Calculated properties

Q: What does r2SCAN give for the (10-10) surface of Mg3Ag2Ga4Al2 (space group P-3m1) (7.6 Å film)?
A: The mean NN distance is 2.643 Å, the extent of the slab's atomic coordinates along the surface normal is 6.767 Å and the minimum interatomic distance is 2.493 Å.

Q: What does HSE12s give for a neutral vacant Pt site (next to 5 Sb and 1 Sn) in monoclinic Pt2Sb3Sn (space group Pm, no. 6) (24-atom supercell)?
A: The electronic density of states near the Fermi level (within about 0.4 eV) is 0.313 states/eV per atom.